{"compound": "V2AlC", "space_group": "P63/mmc", "system": "MAX-phase structure, in shear on (0001) along [1-100], other stresses relaxed", "method": "PBEsol", "true shear stress (at 1.4% shear strain) [GPa]": 2.23, "true shear stress (at 3.5% shear strain) [GPa]": 5.49, "true shear stress (at 7% shear strain) [GPa]": 10.3, "true shear stress (at 8.8% shear strain) [GPa]": 12.1, "true shear stress (at 10.5% shear strain) [GPa]": 13.5, "true shear stress (at 11.8% shear strain) [GPa]": 13.9}
{"compound": "cubic cobalt monoaluminide (CoAl)", "space_group": "Pm3̄m", "system": "shear plane (110), shear direction [001], isotropic tension held at 2 GPa, remaining stresses relaxed, with the hydrostatically expanded crystal as the stress and strain reference", "method": "RPBE", "true shear stress (at 1.4% shear strain) [GPa]": 1.83, "true shear stress (at 3.5% shear strain) [GPa]": 4.51, "true shear stress (at 7% shear strain) [GPa]": 8.69, "true shear stress (at 10.5% shear strain) [GPa]": 12.3, "true shear stress (at 14% shear strain) [GPa]": 15.2, "true shear stress (at 17.5% shear strain) [GPa]": 17.3}
{"compound": "indium monophosphide (InP)", "space_group": "F4̄3m", "system": "ordered alloy with silicon at a site fraction x = 1/8 on the indium sublattice, F4̄3m In₇SiP₈ cell, zero net charge, (111)[112̄] shear deformation with all other strains free to relax", "method": "PBEsol", "true shear stress (at 21% shear strain) [GPa]": 2.41, "true shear stress (at 24.5% shear strain) [GPa]": 2.67, "true shear stress (at 28% shear strain) [GPa]": 2.84, "true shear stress (at 31.5% shear strain) [GPa]": 2.90, "true shear stress (at 35% shear strain) [GPa]": 2.85}
{"compound": "Mo2C", "space_group": "Pbcn", "system": "ζ-Fe2N-type structure, axes a < c < b, in shear on (100) along [001], other stresses relaxed", "method": "PBEsol", "true shear stress (at 1.4% shear strain) [GPa]": 2.57, "true shear stress (at 3.5% shear strain) [GPa]": 6.36, "true shear stress (at 7% shear strain) [GPa]": 12.3, "true shear stress (at 10.5% shear strain) [GPa]": 17.3, "true shear stress (at 14% shear strain) [GPa]": 21.0, "true shear stress (at 15.8% shear strain) [GPa]": 22.1}
{"compound": "CuI", "space_group": "F-43m", "system": "in shear on (111) along [1-10], other stresses relaxed", "method": "RPBE", "true shear stress (at 1.4% shear strain) [GPa]": 0.14, "true shear stress (at 3.5% shear strain) [GPa]": 0.36, "true shear stress (at 7% shear strain) [GPa]": 0.71, "true shear stress (at 10.5% shear strain) [GPa]": 1.04, "true shear stress (at 14% shear strain) [GPa]": 1.35, "true shear stress (at 17.5% shear strain) [GPa]": 1.63}
{"compound": "hexagonal zinc monoxide (ZnO)", "space_group": "P6₃mc", "system": "B4 phase, fixed isotropic pressure 8 GPa, shear plane (0001), shear direction [11̄00], all other stresses relaxed, hydrostatic state as the reference for stress and strain", "method": "r2SCAN", "true shear stress (at 1.4% shear strain) [GPa]": 0.45, "true shear stress (at 3.5% shear strain) [GPa]": 1.12, "true shear stress (at 7% shear strain) [GPa]": 2.18, "true shear stress (at 10.5% shear strain) [GPa]": 3.17, "true shear stress (at 14% shear strain) [GPa]": 4.01, "true shear stress (at 17.5% shear strain) [GPa]": 4.72}
{"compound": "tetragonal indium metal (In)", "space_group": "I4/mmm", "system": "bct structure, (011) plane sheared toward [111̄], with the other stresses relaxed", "method": "r2SCAN", "remark": "in r2SCAN the structure is unstable, or nearly so, even before it's strained; so low a stress is rough, and there may be a later peak", "true shear stress (at 4.8% shear strain) [GPa]": 0.12}
{"compound": "cubic cobalt disilicide (CoSi₂)", "space_group": "Fm3̄m", "system": "CaF2-type lattice under a superposed triaxial tension of 2 GPa, sheared in the (001) plane in the [110] direction, other stresses relaxed, referenced to the hydrostatic state", "method": "r2SCAN", "remark": "past the first instability in r2SCAN", "true shear stress (at 14% shear strain) [GPa]": 10.5}
{"compound": "cubic CuBe", "space_group": "Pm3̄m", "system": "shear plane (110), shear direction [11̄1], remaining stresses zero", "method": "r2SCAN", "remark": "the structure may change to another form before the highest stress", "true shear stress (at 20.1% shear strain) [GPa]": 5.17, "true shear stress (at 21% shear strain) [GPa]": 5.13, "true shear stress (at 24.5% shear strain) [GPa]": 5.28, "true shear stress (at 26.2% shear strain) [GPa]": 5.49, "true shear stress (at 28% shear strain) [GPa]": 5.34}
{"compound": "cubic copper (Cu)", "space_group": "Fm3̄m", "system": "shear plane (110), shear direction [001], remaining stresses zero", "method": "PBEsol", "remark": "past the first instability in r2SCAN", "true shear stress (at 17.5% shear strain) [GPa]": 14.0}
{"compound": "hexagonal AuSn", "space_group": "P6₃/mmc", "system": "NiAs-type crystal, [1̄21̄0] shear loading on (101̄0), cell otherwise free to relax", "method": "PBEsol", "true shear stress (at 1.4% shear strain) [GPa]": 0.24, "true shear stress (at 3.5% shear strain) [GPa]": 0.54, "true shear stress (at 7% shear strain) [GPa]": 0.91, "true shear stress (at 10.5% shear strain) [GPa]": 1.40, "true shear stress (at 14% shear strain) [GPa]": 1.90, "true shear stress (at 17.5% shear strain) [GPa]": 2.34}
{"compound": "Pd2Al3", "space_group": "P-3m1", "system": "D513 structure, in shear on (11-20) along [0001], other stresses relaxed", "method": "r2SCAN", "remark": "the indices depend on the axes' setting, which may be turned 180° about c from the usual one", "true shear stress (at 18.4% shear strain) [GPa]": 9.37, "true shear stress (at 19.2% shear strain) [GPa]": 8.46, "true shear stress (at 21% shear strain) [GPa]": 2.88}
{"compound": "BeO", "space_group": "P63mc", "system": "wurtzite structure, in shear on (0001) along [2-1-10], other stresses relaxed", "method": "PBEsol", "true shear stress (at 21% shear strain) [GPa]": 22.7, "true shear stress (at 24.5% shear strain) [GPa]": 24.4, "true shear stress (at 28% shear strain) [GPa]": 25.4, "true shear stress (at 31.5% shear strain) [GPa]": 25.6, "true shear stress (at 35% shear strain) [GPa]": 25.1, "true shear stress (at 38.5% shear strain) [GPa]": 23.8}
{"compound": "cubic platinum dialuminide (PtAl₂)", "space_group": "Fm3̄m", "system": "fluorite structure, (110)[11̄0] shear, other stress components relaxed", "method": "PBEsol", "remark": "past the first instability in r2SCAN", "true shear stress (at 35% shear strain) [GPa]": 14.4, "true shear stress (at 38.5% shear strain) [GPa]": 16.6, "true shear stress (at 42% shear strain) [GPa]": 18.5, "true shear stress (at 42.9% shear strain) [GPa]": 19.1}
{"compound": "rhombohedral germanium(II) telluride (GeTe)", "space_group": "R3m", "system": "polar rhombohedral, shear system (0001)[1̄21̄0], other five stress components relaxed", "method": "RPBE", "true shear stress (at 1.4% shear strain) [GPa]": 0.17, "true shear stress (at 3.5% shear strain) [GPa]": 0.43, "true shear stress (at 5.2% shear strain) [GPa]": 0.56, "true shear stress (at 6.1% shear strain) [GPa]": 0.62, "true shear stress (at 7% shear strain) [GPa]": 0.65}
{"compound": "Co", "space_group": "P63/mmc", "system": "in shear on (11-22) along [-1-123], other stresses relaxed", "method": "PBEsol", "true shear stress (at 1.4% shear strain) [GPa]": 1.96, "true shear stress (at 3.5% shear strain) [GPa]": 4.82, "true shear stress (at 7% shear strain) [GPa]": 8.94, "true shear stress (at 10.5% shear strain) [GPa]": 11.8, "true shear stress (at 12.2% shear strain) [GPa]": 12.5, "true shear stress (at 14% shear strain) [GPa]": 12.7}
{"compound": "trigonal stannic sulfide (SnS₂)", "space_group": "P3̄m1", "system": "1T, (0001)[1̄100] shear, other stresses relaxed", "method": "r2SCAN+rVV10", "remark": "the indices depend on the axes' setting, which may be turned 180° about c from the usual one", "true shear stress (at 14% shear strain) [GPa]": 0.92, "true shear stress (at 17.5% shear strain) [GPa]": 0.79}
{"compound": "cubic gold (Au)", "space_group": "Fm3̄m", "system": "shear plane (111), shear direction [11̄0], remaining stresses zero", "method": "RPBE", "remark": "so low a stress is rough, and there may be a later peak", "true shear stress (at 10.5% shear strain) [GPa]": 0.58, "true shear stress (at 14% shear strain) [GPa]": 0.47, "true shear stress (at 17.5% shear strain) [GPa]": 0.35}
{"compound": "germanium (Ge)", "space_group": "Fd3̄m", "system": "ordered alloy with selenium at a site fraction x = 1/16 on the germanium sublattice, F4̄3m Ge₁₅Se cell, zero net charge, (111)[112̄] shear deformation with all other strains free to relax", "method": "r2SCAN", "remark": "past the peak, where the crystal may have given way", "true shear stress (at 36.8% shear strain) [GPa]": 4.01}
{"compound": "hexagonal carborundum (SiC)", "space_group": "P6₃mc", "system": "6H structure, (101̄0)[1̄21̄0] shear strain applied, other strain components free to relax", "method": "PBEsol", "true shear stress (at 21% shear strain) [GPa]": 30.4, "true shear stress (at 24.5% shear strain) [GPa]": 31.8, "true shear stress (at 28% shear strain) [GPa]": 32.3, "true shear stress (at 31.5% shear strain) [GPa]": 31.8, "true shear stress (at 35% shear strain) [GPa]": 30.1}
{"compound": "cubic metallic silver (Ag)", "space_group": "Fm3̄m", "system": "shear plane (001), shear direction [110], remaining stresses zero", "method": "RPBE", "true shear stress (at 1.4% shear strain) [GPa]": 0.47, "true shear stress (at 3.5% shear strain) [GPa]": 1.15, "true shear stress (at 7% shear strain) [GPa]": 2.21, "true shear stress (at 10.5% shear strain) [GPa]": 2.97}
{"compound": "cubic zinc telluride (ZnTe)", "space_group": "F4̄3m", "system": "shear plane (111), shear direction [112̄], remaining stresses zero", "method": "RPBE", "true shear stress (at 42% shear strain) [GPa]": 3.30, "true shear stress (at 45.5% shear strain) [GPa]": 3.41, "true shear stress (at 49% shear strain) [GPa]": 3.49, "true shear stress (at 50.7% shear strain) [GPa]": 3.50, "true shear stress (at 51.6% shear strain) [GPa]": 3.49}
{"compound": "cubic ruthenium monosilicide (RuSi)", "space_group": "Pm3̄m", "system": "shear plane (110), shear direction [001], isotropic tension held at 2 GPa, remaining stresses relaxed, with the hydrostatically expanded crystal as the stress and strain reference", "method": "PBEsol", "remark": "past the first instability in r2SCAN", "true shear stress (at 14% shear strain) [GPa]": 12.2, "true shear stress (at 17.5% shear strain) [GPa]": 14.3, "true shear stress (at 21% shear strain) [GPa]": 15.6, "true shear stress (at 24.5% shear strain) [GPa]": 16.2, "true shear stress (at 28% shear strain) [GPa]": 16.5, "true shear stress (at 31.5% shear strain) [GPa]": 16.4}
{"compound": "cubic trinickel aluminide (Ni₃Al)", "space_group": "Pm3̄m", "system": "L1₂, sheared along [1̄1̄2] on (111), normal and other shear stresses relaxed", "method": "PBEsol", "true shear stress (at 1.4% shear strain) [GPa]": 0.97, "true shear stress (at 3.5% shear strain) [GPa]": 2.53, "true shear stress (at 7% shear strain) [GPa]": 5.34, "true shear stress (at 10.5% shear strain) [GPa]": 8.43, "true shear stress (at 14% shear strain) [GPa]": 11.4}